Calculated properties

Compound	Space group	Functional	Result
rhombohedral HfP2Sr	R3m, rhombohedral	r2SCAN	states at the Fermi level per eV per atom of its element (Sr 4d) 0.082; states at the Fermi level per eV per atom of its element (Hf 5d) 0.12; states at the Fermi level per eV per atom of its element (P 3p) 0.11
rhombohedral CN3S4Y8	R-3m, rhombohedral	r2SCAN	states at the Fermi level per eV per atom of its element (Y 4d) 0.49; states at the Fermi level per eV per atom of its element (C 2p) 0.088; states at the Fermi level per eV per atom of its element (N 2p) 0.059; states at the Fermi level per eV per atom of its element (S 3p) 0.065
tetragonal AgLa2Rh4Sb3	P-4m2, tetragonal	r2SCAN	states at the Fermi level per eV per atom of its element (La 5d) 0.42; states at the Fermi level per eV per atom of its element (La 4f) 0.064; states at the Fermi level per eV per atom of its element (Rh 4d) 0.52; states at the Fermi level per eV per atom of its element (Ag 4d) 0.054; states at the Fermi level per eV per atom of its element (Sb 5s) 0.010; states at the Fermi level per eV per atom of its element (Sb 5p) 0.28
orthorhombic Al3CaNi	Pnma, orthorhombic	r2SCAN	states at the Fermi level per eV per atom of its element (Ca 3d) 0.29; states at the Fermi level per eV per atom of its element (Ni 3d) 0.26; states at the Fermi level per eV per atom of its element (Al 3p) 0.27
tetragonal Bi3In12Mg	P4/mmm, tetragonal	r2SCAN	states at the Fermi level per eV per atom of its element (In 5s) 0.13; states at the Fermi level per eV per atom of its element (In 5p) 0.29; states at the Fermi level per eV per atom of its element (Bi 6s) 0.056; states at the Fermi level per eV per atom of its element (Bi 6p) 0.48
Ba3Ir2Sn4	C2/m	r2SCAN	states at the Fermi level per eV per atom of its element (Ba 5d) 0.55; states at the Fermi level per eV per atom of its element (Ir 5d) 0.53; states at the Fermi level per eV per atom of its element (Sn 5s) 0.041; states at the Fermi level per eV per atom of its element (Sn 5p) 0.40
hexagonal AlMg5	P-62m, hexagonal	r2SCAN	states at the Fermi level per eV per atom of its element (Al 3p) 0.31
orthorhombic Ir2WZn2	Cmmm, orthorhombic	r2SCAN	states at the Fermi level per eV per atom of its element (W 5d) 0.61; states at the Fermi level per eV per atom of its element (Ir 5d) 0.37; states at the Fermi level per eV per atom of its element (Zn 3d) 0.008